Simulation summary

Formula	Symmetry	Method	Remark	Result
Bi$_{2}$CdTe$_{4}$	R$\bar{3}$m, #166	r2SCAN+rVV10	-	net magnetic moment μ 0.00 Bohr magnetons per atom
CuTiS2	R3m	r2SCAN meta-GGA	the magnetic order is undecided	net magnetic moment μ 0.06 Bohr magnetons per atom
MgGa$_{2}$Te$_{2}$S$_{2}$	R$\bar{3}$m, #166	r2SCAN+rVV10	-	formation energy from the elements -0.87 eV per atom
Cs$_{2}$CdPb$_{4}$	Imm2, #44	r2SCAN meta-GGA	-	electronic part of the relative permittivity (ε$_{el}$) 9.04
K2Li2SiSe4	Ibam	r2SCAN meta-GGA	-	formation energy from the elements -1.25 eV per atom
YSn	Pnma, #62	r2SCAN meta-GGA	-	V/N 30.5 Å^3/atom
Ta$_{2}$TcMn	Fm$\bar{3}$m, #225	phonons alone in r2SCAN, at 300 K	-	electronic mean free path ℓ at room temperature calculated with r²SCAN 37.7 nm
scandium oxyiodide (ScOI)	P4/nmm, #129	HSE06 with spin-orbit coupling	-	computed band gap 3.03 eV